First-principles data

SrWF6 (Fm-3m), started as Fm-3m; PBEsol; energy relative to the P312 phase -23.48 meV atom⁻¹